compound	space group	case	theory	remark	result
γ-Si3N4	-	point defect Si_N	DD-RSH-CAM	-	(-/0) acceptor level below the conduction band 1.52 eV
BaLaPd4Sn2(0001)	#187	terminated by half a plane of Ba, with Pd beneath	DFT-r2SCAN	-	E_vac − EF 1.53 eV
InF3	#167	point defect Cu_i	r2SCAN with HSE06 band edges	further charges may be stable	(2+/3+) triple donor level above the valence band 0.76 eV; (2+/3+) triple donor level below the conduction band 5.69 eV; (+/2+) double donor level above the valence band 3.69 eV; (+/2+) double donor level below the conduction band 2.77 eV
CaWO4(101)	#141	Ca-terminated, with 2 O beneath	DFT-r2SCAN	-	γ_surf 0.54 J/m²